N vacancy with 2 H atoms added near the interface between Al2O3 and GaN(0001), d = 1.5 Å into GaN, interface 1: Ga-polar GaN(0001)/Al2O3 | r2SCAN (remark: one site in one model; the passivant doesn't stay bonded at the defect; the defect moves or rebonds away from this site; its depth differs with its charge; this method missed its lab check) | O-H bond length (charge state +3) 0.969 Å | harmonic O-H stretch wavenumber (charge state +3) 3700 cm-1 | anharmonic O-H stretch wavenumber (charge state +3) 3527 cm-1 | harmonic O-D stretch wavenumber (charge state +3) 2694 cm-1 | anharmonic O-D stretch wavenumber (charge state +3) 2601 cm-1
otherwise clean InN(10-10), reaction CH3* → CH2* + H* (decomposition of an adsorbed fragment; the group's H moves to a surface N atom that is three or more bonds from its site, and its C atom bonds to a surface In atom that is two bonds from its site) at two bonded surface atoms (In-CH3 and N-H), 1.61 nm² cell | transition-state theory on RPBE//r²SCAN+rVV10 (remark: r2SCAN+rVV10 missed its lab check on barriers; its electronic state is in doubt; the path was followed in a higher electronic state) | log10 of the rate constant of crossing the barrier in s⁻¹ (400 °C) 3.4 | log10 of the rate constant of crossing the barrier in s⁻¹ (550 °C) 5.1 | log10 of the rate constant of crossing the barrier in s⁻¹ (700 °C) 6.2
diamond cubic Si (Fd-3m), S on Si's site, charge +1, spin 1/2, about Td symmetry, nucleus: Si with 4 Si at 2.35 to 2.36 Å, 3.86 Å from the atom with the most spin, mean of 12 alike | HSE06 | net spin on the atom (in its Voronoi cell) 0.005 electrons | net p spin on the atom (in its PAW sphere) 0.001 electrons
amorphous 3:1:1 indium-gallium-zinc oxide, O atom (bonded to 4 Zn; 3.77 Å from the defect) at interstitial H (charge -1; as a hydroxyl; nearest metals In at 2.3 Å, Zn at 2.3 Å, Zn at 2.6 Å, In at 2.7 Å and In at 2.8 Å) | r2SCAN (remark: such values missed their lab check; a learned potential made the glass; it may ionize in a larger cell; metals trap two of the electrons, and in HSE06 such forms are almost never as stable as charge +1) | quadrupole coupling C_Q of ¹⁷O 0.59 MHz | field-gradient asymmetry η 0.82
Mo(110)/w-Al0.67Sc0.33N(0001)/Mo(110) capacitor in short circuit, 8 cation planes thick, ordered alloy with zigzag chains of the rarer cation, bcc Mo strained to fit the film, abrupt single-domain model, with Sc in place of all the outermost cations at its top interface | LDA on r²SCAN+rVV10 geometries (remark: not checked against measurements; carriers spilled into the film in r2SCAN+rVV10, so barriers and fields reflect a pinned band edge, not the interface) | difference between the polarities in the two interfaces' mean electron barrier (polarized up minus down) 0.88 eV
the reaction Rh(CF3C(O)CC(CF3)O)(CO)2* → Rh(CO)2* + CF3C(O)CC(CF3)O* on Rh(111) | harmonic transition-state theory on RPBE//rev-vdW-DF2 (remark: a ligand is bound by another atom than usual; the saddle has no imaginary mode on a rigid slab; the barrier may be far too high, as the path may not begin at the reactant's lowest pose) | log10 of the backward rate constant in s⁻¹ (300 °C, per site at unit coverages) 9.0
bond-breaking step CH3CH(CH3)OH* → CH3CH(CH2)OH* + H* on bromine-precovered molybdenum (110), 5.3 Br nm⁻², 1.12 nm² of surface per periodic cell | rev-vdW-DF2 (remark: this method missed its lab check on clean surfaces' barriers; the layer rearranges into a higher form than its reference, and a lower one may exist) | activation barrier from the adsorbed reactant 0.90 eV
N2H4 adsorbate on a clean wurtzite ZnO(10-10) slab, coverage 0.75 × 10¹⁴ cm⁻², molecular state | HSE06-D3//r²SCAN+rVV10 | adsorption energy (negative if bound) -1.85 eV
missing O atom with F added, near the boundary of amorphous Al2O3 on amorphous SiO2, distance from interface 1 into the amorphous SiO2: 0.5 Å | HISS (remark: one site in one model; includes a wider rearrangement of the stack; not checked against measurements) | passivation reaction energy (negative if exothermic) exchanging atoms with F2 molecules (Fermi level at mid-gap of amorphous Al2O3) -5.63 eV | passivation reaction energy (negative if exothermic) from HF, releasing 1/2 H2 (Fermi level at mid-gap of amorphous Al2O3) -2.59 eV
polar orthorhombic HfO2 (space group 29) with cation-site Er at 6.25% and compensating O vacancies on 1.56% of the O sublattice, 0% biaxial strain relative to the polar phase's (111) plane, lowest-energy orientation for this phase, one Hf30Er2O63 SQS cell | LDA (remark: not checked against measurements) | energy relative to the polar Pca21 film 0.0 meV per formula unit
As vacancy close to the interface between Al2O3 and the As-terminated GaAs(001) surface, 6.5 Å into the GaAs from interface 1, the upper As-terminated (001) face of GaAs against Al2O3, at a site bonded to 4 Ga | HISS (remark: one site in one model; a metastable level in HSE06; the defect moves or rebonds away from this site; not converged with the cell's size; the same calculation in HSE06 missed its lab check) | transition level above valence band of GaAs (-1/-2) 1.22 eV | transition level above valence band of GaAs (-2/-3) 0.70 eV
the intermediate in the aqueous cleavage of the W-O bond of WO2(OH)-OWO2OH (a cluster model of WO3) by F⁻, 2 further explicit waters, etchant at 1 mol/L, a path on which the metal first binds the new group; at this point: with the bond whole and a new group other than water on the metal | B3LYP-D4/C-PCM | W-O distance (bond to the leaving group) 1.930 Å | W-F distance (new bond) 1.932 Å | angle between the new bond and the bond to the leaving group 154 degrees
cleavage of CH3CH2I* into CH3CHI* and H* on the (0001) face of ruthenium predosed with 1.9 chd per square nanometre, 1.59 nm² cell, chd: 1,3-cyclohexadiene | r²SCAN+rVV10//rev-vdW-DF2 (remark: the same calculation in rev-vdW-DF2 missed its lab check on clean surfaces' barriers; only an estimate, as no saddle converged; the clean surface's cell may differ in width; the clean surface's value is doubtful; further bonds break past the saddle; the top lies below the separated reactants or products) | energy of the transition state less that on the clean surface, both relative to the gas 0.88 eV
B on Si's site near the interface of SiO2 on Si(001) (model 3), at a depth of 1.8 Å in the Si from interface 1 | TASK (remark: one site in one model; shallow levels aren't counted) | stable charge across the gap of Si -1 e
Ta(NH2)3I2 + NH3 → Ta(NH2)4I + HI (gas-phase protonolysis) | ωB97X-D3(BJ) | activation entropy at 298 K and 1 bar (from separated reactants, singlet path) -149.0 J/(mol K) | zero-point contribution to the activation enthalpy (from separated reactants, singlet path) -4.5 kJ/mol
the reaction SiH3N(CH3)2* → SiH2N(CH3)2* + H* on Si-terminated CoSi2(111) precovered with 1.8 PF3 per nm², 1.12 nm² cell | harmonic transition-state theory on rev-vdW-DF2 (remark: this method missed its lab check on clean surfaces' barriers; any barrier to entering the layer is left out; may be too fast, as any rise to the separated fragments isn't counted) | log10 of the reaction probability per collision from the gas (300 °C, if the layer doesn't block it) -2.2
β-Si3N4(0001) with 6.0 NH2 and 6.0 NH per nm², N atom (in C2H10N3Si; bonded to 2 H and N) of the adsorbed product of the step N-SiH(NMe2)2* + N2H4 → N-SiH(NMe2)(NHNH2)* + HNMe2 (earlier: SiH(NMe2)3 binds at N-H and loses NMe2 as HNMe2), coverage 0.67 per nm² | PBEsol ΔSCF on r²SCAN+rVV10 geometries (remark: not checked against measurements; the product may have lower forms) | core-level N 1s binding-energy shift (relative to N bonded to 2 H and N in gaseous N2H4) -2.26 eV
amorphous oxide of In and Ga in the atomic ratio 1:2, O atom (bonded to 2 In and 2 Ga; 2.29 Å from the defect) at an O vacancy holding one H (charge -1; as H on metal; the missing O was bonded to 1 In and 3 Ga; nearest metals Ga at 1.7 Å, Ga at 1.9 Å, Ga at 2.2 Å, In at 2.5 Å and Ga at 3.4 Å) | r2SCAN (remark: not checked against measurements; a learned potential made the glass; it may ionize in a larger cell; metals trap two of the electrons, and in HSE06 such forms are almost never as stable as charge +1; without the cell's charged background, about 0.2 eV higher per unit of positive charge; with the core hole its sign may differ) | initial-state O 1s binding-energy shift (relative to its element's mean in the defect-free film) 0.19 eV | initial-state O 1s binding-energy shift (relative to the same atom without the defect) 0.28 eV
tetragonal BaTiO3 (P4mm), interstitial Ag | HSE06 (remark: the perfect host is probably unstable at 0 K) | distance from the Ag atom to its nearest neighbour, O (charge +3) 1.96 Å | distance from the Ag atom to its nearest neighbour, O (charge +2) 2.08 Å | distance from the Ag atom to its nearest neighbour, O (charge +1) 2.17 Å
amorphous oxide of Ga and Zn in the atomic ratio 1:1, O atom (neighbours Ga at 1.83 Å (which has 4 O), Zn at 1.93 Å (4 O), Ga at 2.04 Å (5 O)), quenched sample no. 7, free of defects, convolved with a 1 eV broadening function, energies calibrated on the observed peak of ZnO | r²SCAN with a full core hole (remark: not checked against measurements; a learned potential made the glass) | peak cross-section of the O K-edge absorption (1st of 2 peaks) 1.14 Mb | peak cross-section of the O K-edge absorption (2nd of 2 peaks) 0.63 Mb
amorphous In-Ga-Zn oxide (In:Ga:Zn = 4:1:1), O atom (bonded to 4 In; 1.81 Å from the defect) at an O vacancy with one H 3.7 Å away (charge -1; as H on metal; the missing O was bonded to 4 In; the metals nearest to the vacant site are Ga at 1.7 Å, In at 1.7 Å, In at 1.8 Å, In at 3.2 Å and Zn at 3.6 Å) | r2SCAN (remark: such values missed their lab check; a learned potential made the glass; it may ionize in a larger cell; metals trap two of the electrons, and in HSE06 such forms are almost never as stable as charge +1) | quadrupole coupling C_Q of ¹⁷O -3.04 MHz | field-gradient asymmetry η 0.63
bare amorphous Al2O3, F atom (in F5W; bonded to W; one of 3 alike) of reacted WF6 (split into F5W (on Al and O) and F (on Al)), coverage 0.90 per nm² | r²SCAN ΔSCF on r²SCAN+rVV10 geometries (remark: not checked against measurements; one small patch, and a learned potential made the glass; other products may be lower) | initial-state part of the F 1s shift (relative to F bonded to W in gaseous WF6) -0.24 eV
a-Al2O3/a-InGaZnO4 stack, added W atom (bonded to 6 O at 1.78 to 2.28 Å; 6.7 Å into the amorphous InGaZnO4 from the interface) at W on Ga's site with added H (charge +4; 6.7 Å into the amorphous InGaZnO4 from the interface) in a stack | PBEsol ΔSCF on HSE06 geometries (remark: atoms' shifts narrowly missed their lab check; one small model of the interface; includes a wider rearrangement of the stack; a final state kept from drawing electrons into an empty level) | core-level W 4f7/2 binding energy (from the valence band maximum of amorphous InGaZnO4, calibrated to one measured line) 33.53 eV
Hf(OH)2I2 + H2O → Hf(OH)3I + HI (gas-phase protonolysis) | PBE0-D3(BJ)//ωB97X-D3(BJ) (remark: the same calculation in ωB97M-V missed its lab check on activation energies; the saddle lies below the separated products) | activation enthalpy at 298 K (from separated reactants, singlet path) 20.4 kJ/mol
hexagonal wurtzite Al0.86B0.14N(0001) slab between the N-terminated (111) surfaces of two NbN electrodes shorted together, 8 cation planes thick, ordered alloy with zigzag chains of the rarer cation, rock-salt NbN strained to fit the film, single domain, at the interface that the polarization points toward | r²SCAN+rVV10 (remark: not checked against measurements; an electrode reconstructed; an interface reacted; the film reconstructed here) | areal density of contacts from the film's Al to the electrode's N 12.6 per nm² | shortest length of contacts from the film's Al to the electrode's N 1.84 Å | mean length of contacts from the film's Al to the electrode's N 1.99 Å | areal density of contacts from the film's Al to the electrode's Nb 12.6 per nm² | shortest length of contacts from the film's Al to the electrode's Nb 2.82 Å | mean length of contacts from the film's Al to the electrode's Nb 3.18 Å
4H-SiC (P63mc, no. 186), (C_Si + F_C) complex, 4H polytype, charge 0, spin 1/2, on the hexagonal site of Si and the quasi-cubic site of C, about Cs symmetry, nucleus: F with 1 Si at 1.62 Å, part of the defect, 2.4 Å from the atom with the most spin | HSE06 (remark: in a test radical the isotropic part was over 25% off the all-electron value) | isotropic ¹⁹F hyperfine coupling a 56.2 MHz | axial ¹⁹F hyperfine coupling b (A∥ = a + 2b) 14.0 MHz
cubic C (Fd-3m, no. 227), point defect Mg_C, spin state with total moment 1 μB for defect charge -1 and 0 μB for defect charge -2 | r2SCAN (remark: this method missed its lab check) | transition level above valence band (-1/-2) 2.52 eV | transition level below conduction band (-1/-2) 1.84 eV
amorphous 1:1:4 indium-gallium-zinc oxide, hydroxyl's O at interstitial H (charge +1) | LAK with a full core hole on r²SCAN geometries (remark: such values missed their lab check; a learned potential made the glass; most sites include a lasting rearrangement of the glass) | onset of the O K-edge absorption (where the cross-section reaches 0.25 Mb, with 1 eV broadening, calibrated to ZnO's measured peak, mean over 23 sites) 533.64 eV | onset of the O K-edge absorption (where the cross-section reaches 0.25 Mb, with 1 eV broadening, calibrated to ZnO's measured peak, lowest of 23 sites) 532.48 eV | onset of the O K-edge absorption (where the cross-section reaches 0.25 Mb, with 1 eV broadening, calibrated to ZnO's measured peak, highest of 23 sites) 534.27 eV | scatter (1σ) of the onset of the O K-edge absorption (over 23 sites) 0.42 eV | onset of the O K-edge absorption (where the cross-section reaches 0.25 Mb, with 1 eV broadening, calibrated to ZnO's measured peak, mean over the 4 sites where it's bonded to 1 Ga and 2 Zn) 533.98 eV | onset of the O K-edge absorption (where the cross-section reaches 0.25 Mb, with 1 eV broadening, calibrated to ZnO's measured peak, mean over the 6 sites where it's bonded to 1 In and 2 Zn) 533.61 eV
bare Cu(110) slab, surface Cu atom (bonded to 7 Cu, and to Cl and Mo of the adsorbate; level with the adsorbate-free surface's top heavy atom) beside the adsorbed product of the step MoO2Cl2 → MoO2Cl* + Cl*, 0.93 nm⁻² coverage | r²SCAN+rVV10 (remark: not fully relaxed in its magnetic state; the product may have lower forms) | shortest bond length Cu-Cu 2.43 Å | longest bond length Cu-Cu 2.66 Å | bond length Cu-Cl (to the adsorbate) 2.36 Å | bond length Cu-Mo (to the adsorbate) 2.62 Å
amorphous In-Ga-Zn oxide (In:Ga:Zn = 2:1:2), O atom (bonded to 1 In and 2 Zn; to 2 In and 2 Zn without the defect; 3.03 Å from the defect) at interstitial H (charge -1; as H on metal; nearest metals Zn at 1.6 Å, In at 1.9 Å, Ga at 3.4 Å, Zn at 3.5 Å and Zn at 3.5 Å) | r2SCAN (remark: not checked against measurements; a learned potential made the glass; usually not the lowest form at this charge; without the cell's charged background, about 0.2 eV higher per unit of positive charge; with the core hole its sign may differ) | initial-state O 1s binding-energy shift (relative to its element's mean in the defect-free film) -0.24 eV | initial-state O 1s binding-energy shift (relative to the same atom without the defect) -0.03 eV
Nb_3/TiN(111)-Ti (clean surface, Ti-terminated), lowest-energy structure lying parallel to the surface | PBEsol (remark: includes a change of the slab's own moment; the slab's magnetism may be an artefact) | shortest Nb-Nb distance within the cluster 2.61 Å | shortest distance to a surface Ti atom 2.62 Å | net Bader charge on the cluster -1.27 e | net Hirshfeld spin moment on the cluster 0.0 μB | adhesion energy against the free cluster frozen in this shape (positive if bound) 11.60 eV
tetragonal Mo2 N1 (I41/amd, no. 141), point defect Fe_N | r2SCAN (remark: not checked against measurements; the host's order may not be its lowest; the perfect host can distort, which makes this less sure; the ideal crystal is unstable in this method) | solution energy (against bulk Fe and N2) 4.83 eV